tetragonal BaSr15Ca4 (P4/mmm) | r2SCAN | volume dependence of the magnetic moment, ∂ln m/∂ln V 1.47 | bulk modulus of elasticity 12.1 GPa
FeCoSb4 (P2/m) | r2SCAN | volume dependence of the magnetic moment, ∂ln m/∂ln V 3.48 | bulk modulus of elasticity 87.2 GPa